Ga₄PdRh₂Y (11-20) (R-3m), t_film = 8.4 Å by DFT-HSE06 → density of electronic states g(E) within roughly 0.2 eV on either side of the Fermi level 0.377 states/eV per atom
In₂MgPo₄ (I-4) by DFT-HSE06 → calculated largest energy gap near the Fermi level 0.990 eV, calculated HOMO-LUMO energy gap ΔE_HL 0.990 eV
Al₂ScSi₂ (P-3m1), Mn substitutional on Sc, with 7.14% manganese by DFT-r2SCAN → spin polarization around the Fermi energy -3.74 %, net μ_spin per cell 4.257 μB, largest atomic spin magnetic moment 4.045 μB
NTi₂ (10-11) (P-31m), t_film = 9.7 Å by DFT-PBEsol → work function Φ 3.0 eV
NbRu₂Ti (1 1 0) (P4/mmm), t_film = 6.5 Å by DFT-HSE06 (remark: doubtful) → density of electronic states g(E) within roughly 0.2 eV on either side of the Fermi level 0.599 states/eV per atom
PtSe₂, Cl substitutional on Se in a sheet, with 4.17% chlorine by DFT-PBEsol → density of electronic states g(E) within roughly 0.4 eV on either side of the Fermi level 0.288 states/eV per atom
AsAuTe (P-1), neutral interstitial H atom, periodic cell with 30 atoms by DFT (LDA) → density of electronic states g(E) within roughly 0.4 eV on either side of the Fermi level 0.338 states/eV per atom
Al₅Co₂RhRu₂ (Pm) by optB88-vdW (remark: doubtful: it includes the strain energy of another functional's geometry) → E_form -0.7 eV/atom